Simulation summary

Compound  Space group  Case  Functional  Remark  Computed electronic band gap [eV]  experiment
Ga2AlBP4  Amm2, orthorhombic  uniaxial strain ∥ [010]: -4.5%, transverse dimensions constant  DD-RSH-CAM  -  1.37  -
HgZn5S4Te2  R3, rhombohedral  sheared by +3% between the [11-20] and [0001] axes  SCAN0  -  2.31  -
NiAl  Pmmn, orthorhombic  -  HSE12s  -  0.00  NiAl (CsCl structure, Pm-3m): band gap = 0 eV (metallic, no gap)
K2ThBr6  P-31m, trigonal  uniaxial strain ∥ [11-20]: -1%  HSE06+D3(BJ)  doubtful: the k-points may have missed a band edge, or a crossing of bands  5.57  -
AuSnSb  P3m1, trigonal  -  HSE12s  -  0.00  -
NaCd2ScSe3S  Cm, monoclinic  -  r2SCANh  -  2.69  -
dolomite-type SrMgC2O6  -  under biaxial strain of +1% in the (0001) plane  TASK  -  6.62  -
Cd3Zn2Se2Te3  R3m  -  hybrid DFT (HSE06)  -  1.21  -
RbAgI2O6  Pm  -  hybrid DFT (HSE06)  -  4.08  -
Ta2CO  P-3m1  -  OFR2  -  0.00  -
Mg2Pd3Sn2  R3m, rhombohedral  -  hybrid DFT (HSE06)  -  0.00  -
Sb2O2Te  I4/mmm  -  hybrid DFT (HSE06)  -  0.00  -